r²SCAN run on SrBi3Ru4O14 (C2, No. 5) finished: Fermi-level DOS including spin-orbit effects = 0.20 per eV per atom
r²SCAN run on La3Au3Si2 (Cmcm, No. 63) finished: Fermi-level DOS including spin-orbit effects = 0.50 per eV per atom